Calculated properties

Sr₂NaKCl₆ (R3) | DFT-HSE06 | me* 0.44 m_e
Sn₅Ge₃O₈ (P4mm), +1.2% biaxial strain in the (001) plane | rev-vdW-DF2 | me* 0.28 m_e
WNbNaO₆ (P-42₁m) | DFT-r2SCAN (remark: doubtful) | me* 0.90 m_e
CClN (I4mm), at 1.5 GPa | r2SCAN+D3(BJ) | me* 1.14 m_e
C6H4S4 (P-1), at 1 GPa | rVV10 (remark: doubtful) | me* 2.72 m_e
GeCl3 (R-3) | mTASK (remark: doubtful) | me* 5.62 m_e
Al5Ga3N8 (C222), -0.75% uniaxial strain along [100] | TASK | me* 0.37 m_e
LiLa2FeO6 (R-3), +1.5% uniaxial strain along [0001] | HISS (remark: not the ground state) | me* 1.46 m_e